Relaxed structures from a DFT study of Ni3Si (Pm-3m); L12 structure, in shear on (111) along [11-2]

They can include metastable forms, forms that only their symmetry keeps from distorting, and reference structures, such as a clean host or a free molecule. Many lattices were held, and may come from another functional.

The crystal (Ni3Si), relaxed in r2SCAN with its shear strain held at 1.4% and its other strains free:
{"group": "C2/m", "cell": {"a": 4.927, "b": 4.904, "c": 3.436, "beta": 90.16}, "sites": [["Ni", "2b", 0, 0.5, 0], ["Ni", "4f", 0.25, 0.25, 0.5], ["Si", "2a", 0, 0, 0]]}

The crystal (Ni3Si), relaxed in r2SCAN with its shear strain held at 3.5% and its other strains free:
{"group": "C2/m", "cell": {"a": 4.975, "b": 4.916, "c": 3.397, "beta": 90.36}, "sites": [["Ni", "2b", 0, 0.5, 0], ["Ni", "4f", 0.25, 0.25, 0.5], ["Si", "2a", 0, 0, 0]]}

The crystal (Ni3Si), relaxed in r2SCAN with its shear strain held at 7% and its other strains free:
{"group": "C2/m", "cell": {"a": 5.059, "b": 4.934, "c": 3.333, "beta": 90.55}, "sites": [["Ni", "2b", 0, 0.5, 0], ["Ni", "4f", 0.25, 0.25, 0.5], ["Si", "2a", 0, 0, 0]]}

The crystal (Ni3Si), relaxed in r2SCAN with its shear strain held at 10.5% and its other strains free:
{"group": "C2/m", "cell": {"a": 5.147, "b": 4.951, "c": 3.271, "beta": 90.6}, "sites": [["Ni", "2b", 0, 0.5, 0], ["Ni", "4f", 0.25, 0.25, 0.5], ["Si", "2a", 0, 0, 0]]}

The crystal (Ni3Si), relaxed in r2SCAN with its shear strain held at 14% and its other strains free:
{"group": "C2/m", "cell": {"a": 5.24, "b": 4.963, "c": 3.212, "beta": 90.58}, "sites": [["Ni", "2b", 0, 0.5, 0], ["Ni", "4f", 0.25, 0.25, 0.5], ["Si", "2a", 0, 0, 0]]}

The crystal (Ni3Si), relaxed in r2SCAN with its shear strain held at 17.5% and its other strains free:
{"group": "C2/m", "cell": {"a": 5.341, "b": 4.964, "c": 3.158, "beta": 90.48}, "sites": [["Ni", "2b", 0, 0.5, 0], ["Ni", "4f", 0.25, 0.25, 0.5], ["Si", "2a", 0, 0, 0]]}

The crystal (Ni3Si), relaxed in r2SCAN with its shear strain held at 14.87% and its other strains free:
{"group": "C2/m", "cell": {"a": 5.265, "b": 4.963, "c": 3.199, "beta": 90.55}, "sites": [["Ni", "2b", 0, 0.5, 0], ["Ni", "4f", 0.25, 0.25, 0.5], ["Si", "2a", 0, 0, 0]]}

The crystal (Ni3Si), relaxed in r2SCAN with its shear strain held at 21% and its other strains free:
{"group": "C2/m", "cell": {"a": 5.444, "b": 4.963, "c": 3.106, "beta": 90.34}, "sites": [["Ni", "2b", 0, 0.5, 0], ["Ni", "4f", 0.25, 0.25, 0.5], ["Si", "2a", 0, 0, 0]]}

The crystal (Ni3Si), relaxed in r2SCAN with its shear strain held at 15.75% and its other strains free:
{"group": "C2/m", "cell": {"a": 5.29, "b": 4.963, "c": 3.185, "beta": 90.53}, "sites": [["Ni", "2b", 0, 0.5, 0], ["Ni", "4f", 0.25, 0.25, 0.5], ["Si", "2a", 0, 0, 0]]}

The crystal (Ni3Si), relaxed in PBEsol with its shear strain held at 1.4% and its other strains free:
{"group": "C2/m", "cell": {"a": 4.928, "b": 4.906, "c": 3.437, "beta": 90.16}, "sites": [["Ni", "2b", 0, 0.5, 0], ["Ni", "4f", 0.25, 0.25, 0.5], ["Si", "2a", 0, 0, 0]]}

The crystal (Ni3Si), relaxed in PBEsol with its shear strain held at 3.5% and its other strains free:
{"group": "C2/m", "cell": {"a": 4.976, "b": 4.916, "c": 3.398, "beta": 90.36}, "sites": [["Ni", "2b", 0, 0.5, 0], ["Ni", "4f", 0.25, 0.25, 0.5], ["Si", "2a", 0, 0, 0]]}

The crystal (Ni3Si), relaxed in PBEsol with its shear strain held at 7% and its other strains free:
{"group": "C2/m", "cell": {"a": 5.06, "b": 4.933, "c": 3.334, "beta": 90.56}, "sites": [["Ni", "2b", 0, 0.5, 0], ["Ni", "4f", 0.25, 0.25, 0.5], ["Si", "2a", 0, 0, 0]]}

The crystal (Ni3Si), relaxed in PBEsol with its shear strain held at 10.5% and its other strains free:
{"group": "C2/m", "cell": {"a": 5.149, "b": 4.948, "c": 3.273, "beta": 90.61}, "sites": [["Ni", "2b", 0, 0.5, 0], ["Ni", "4f", 0.25, 0.25, 0.5], ["Si", "2a", 0, 0, 0]]}

The crystal (Ni3Si), relaxed in PBEsol with its shear strain held at 14% and its other strains free:
{"group": "C2/m", "cell": {"a": 5.244, "b": 4.959, "c": 3.214, "beta": 90.57}, "sites": [["Ni", "2b", 0, 0.5, 0], ["Ni", "4f", 0.25, 0.25, 0.5], ["Si", "2a", 0, 0, 0]]}

The crystal (Ni3Si), relaxed in PBEsol with its shear strain held at 17.5% and its other strains free:
{"group": "C2/m", "cell": {"a": 5.344, "b": 4.962, "c": 3.16, "beta": 90.48}, "sites": [["Ni", "2b", 0, 0.5, 0], ["Ni", "4f", 0.25, 0.25, 0.5], ["Si", "2a", 0, 0, 0]]}

The crystal (Ni3Si), relaxed in PBEsol with its shear strain held at 21% and its other strains free:
{"group": "C2/m", "cell": {"a": 5.449, "b": 4.956, "c": 3.11, "beta": 90.35}, "sites": [["Ni", "2b", 0, 0.5, 0], ["Ni", "4f", 0.25, 0.25, 0.5], ["Si", "2a", 0, 0, 0]]}

The crystal (Ni3Si), relaxed in PBEsol with its shear strain held at 19.25% and its other strains free:
{"group": "C2/m", "cell": {"a": 5.396, "b": 4.96, "c": 3.135, "beta": 90.42}, "sites": [["Ni", "2b", 0, 0.5, 0], ["Ni", "4f", 0.25, 0.25, 0.5], ["Si", "2a", 0, 0, 0]]}

The crystal (Ni3Si), relaxed in PBEsol with its shear strain held at 15.84% and its other strains free:
{"group": "C2/m", "cell": {"a": 5.295, "b": 4.961, "c": 3.185, "beta": 90.53}, "sites": [["Ni", "2b", 0, 0.5, 0], ["Ni", "4f", 0.25, 0.25, 0.5], ["Si", "2a", 0, 0, 0]]}

The crystal (Ni3Si), relaxed in RPBE with its shear strain held at 1.4% and its other strains free:
{"group": "C2/m", "cell": {"a": 5.028, "b": 5.004, "c": 3.507, "beta": 90.17}, "sites": [["Ni", "2b", 0, 0.5, 0], ["Ni", "4f", 0.25, 0.25, 0.5], ["Si", "2a", 0, 0, 0]]}

The crystal (Ni3Si), relaxed in RPBE with its shear strain held at 3.5% and its other strains free:
{"group": "C2/m", "cell": {"a": 5.077, "b": 5.015, "c": 3.467, "beta": 90.37}, "sites": [["Ni", "2b", 0, 0.5, 0], ["Ni", "4f", 0.25, 0.25, 0.5], ["Si", "2a", 0, 0, 0]]}

The crystal (Ni3Si), relaxed in RPBE with its shear strain held at 7% and its other strains free:
{"group": "C2/m", "cell": {"a": 5.163, "b": 5.031, "c": 3.403, "beta": 90.56}, "sites": [["Ni", "2b", 0, 0.5, 0], ["Ni", "4f", 0.25, 0.25, 0.5], ["Si", "2a", 0, 0, 0]]}

The crystal (Ni3Si), relaxed in RPBE with its shear strain held at 10.5% and its other strains free:
{"group": "C2/m", "cell": {"a": 5.255, "b": 5.045, "c": 3.34, "beta": 90.62}, "sites": [["Ni", "2b", 0, 0.5, 0], ["Ni", "4f", 0.25, 0.25, 0.5], ["Si", "2a", 0, 0, 0]]}

The crystal (Ni3Si), relaxed in RPBE with its shear strain held at 14% and its other strains free:
{"group": "C2/m", "cell": {"a": 5.352, "b": 5.056, "c": 3.281, "beta": 90.58}, "sites": [["Ni", "2b", 0, 0.5, 0], ["Ni", "4f", 0.25, 0.25, 0.5], ["Si", "2a", 0, 0, 0]]}

The crystal (Ni3Si), relaxed in RPBE with its shear strain held at 17.5% and its other strains free:
{"group": "C2/m", "cell": {"a": 5.455, "b": 5.056, "c": 3.227, "beta": 90.49}, "sites": [["Ni", "2b", 0, 0.5, 0], ["Ni", "4f", 0.25, 0.25, 0.5], ["Si", "2a", 0, 0, 0]]}

The crystal (Ni3Si), relaxed in RPBE with its shear strain held at 21% and its other strains free:
{"group": "C2/m", "cell": {"a": 5.564, "b": 5.05, "c": 3.176, "beta": 90.36}, "sites": [["Ni", "2b", 0, 0.5, 0], ["Ni", "4f", 0.25, 0.25, 0.5], ["Si", "2a", 0, 0, 0]]}

The crystal (Ni3Si), relaxed in RPBE with its shear strain held at 19.25% and its other strains free:
{"group": "C2/m", "cell": {"a": 5.51, "b": 5.053, "c": 3.201, "beta": 90.42}, "sites": [["Ni", "2b", 0, 0.5, 0], ["Ni", "4f", 0.25, 0.25, 0.5], ["Si", "2a", 0, 0, 0]]}

The crystal (Ni3Si), relaxed in RPBE with its shear strain held at 15.94% and its other strains free:
{"group": "C2/m", "cell": {"a": 5.409, "b": 5.056, "c": 3.251, "beta": 90.53}, "sites": [["Ni", "2b", 0, 0.5, 0], ["Ni", "4f", 0.25, 0.25, 0.5], ["Si", "2a", 0, 0, 0]]}
